- RhPb2 (space group I4/mcm): hybrid DFT (HSE06) density of states within about 0.4 eV of the Fermi energy 0.449 states/eV per atom
- MgYAgCu (space group F-43m), neutral Mg vacancy, 32 atoms per supercell: DFT (LDA) density of states within about 0.4 eV of the Fermi energy 0.660 states/eV per atom
- Bi4Sb2Se4Te5 (space group Cm), ultrathin sheet, layer number N = 1: r2SCAN+D3(BJ) E_f -0.2 eV per atom
- Zr2Pt2GaBi (space group I-42d): PET-OMat-S (machine-learned potential) elastic stiffness c44 60.22 GPa, polycrystalline Poisson's ratio ν (Hill average) 0.302, vL (polycrystal) 4.258 km s⁻¹, isotropic aggregate VS 2.266 km s⁻¹, Debye temperature from elastic constants 270.3 K
- Ta2VN3 (space group P-6m2), O substituting for N (next to 6 Ta), 1 in 12: optPBE-vdW density of states within about 0.4 eV of the Fermi energy 0.170 states/eV per atom
- KH4F5 (space group I41/a), Se substituting for F (3-fold site), 1 in 20: DFT-PBEsol total magnetic moment per cell 1 Bohr magnetons
- Mn3Ga4 (space group R-3m), (10-11)-oriented surface, slab thickness = 7.1 Å: DFT (r2SCAN) surface energy 1.1 J/m^2
- PbS (space group P21/m), (010)-oriented surface, slab thickness = 4.0 Å: EV93 VBM depth below vacuum 4.3 eV; vs observed: PbS (Fm-3m): ionisation energy 5 eV (photoemission threshold)
- Hf2PdCu2 (space group P4/mbm), (100)-oriented surface, slab thickness = 10.2 Å: r2SCAN+D3(BJ)-ATM vacuum work function 3.7 eV
- CaLa2Cu2O6 (space group I4/mmm): DFT-PBEsol min. optical phonon freq. at Γ (imag. as negative) 53.80 cm^-1
- Ca2SnBi4 (space group I4/mmm), neutral Bi vacancy, 28-atom cell: DFT (LDA) density of states within about 0.4 eV of the Fermi energy 0.486 states/eV per atom
- anatase TiO2 (space group I41/amd), Pd substituting for Ti, 1 in 10: BEEF-vdW energy of substitution 9.2 eV
- La2Ni3AlGe4 (space group P-4m2), Ga substituting for Ge (site 1 of 3), 12.5% Ga: DFT (r2SCAN) density of states within about 0.4 eV of the Fermi energy 0.408 states/eV per atom
- ErZn, (110) film, about 7 Å thick: DFT (r2SCAN) vacuum work function 3.7 eV
- BaMoF6 (space group R-3): DFT-PBEsol bulk elastic modulus 27 GPa
- Cd5SSe2Te2 (space group Cm), (010)-oriented surface, slab thickness = 4.4 Å: PBEsol+D3 electron affinity (EA) 3.5 eV